B$_{2}$Zr in P6/mmm, Sb$_\text{i}$ diffusion; r²SCAN; magnetic moment of Sb (at the transition state): 0 μB; relaxation volume (at the transition state): 37.8 Å³; shortest Sb-B distance (at the transition state): 2.23 Å; shortest Sb-Zr distance (at the transition state): 2.62 Å